First-principles data

According to PET-MAD-S 1.6 (machine-learned potential), AgAuK$_4$P$_2$ [C2/m] (C2/m configuration, 33% heteroatomic pairs) has an E$_{rel}$ (reference: C2/m ordering, 100% unlike pairs) of 3.052 meV atom⁻¹.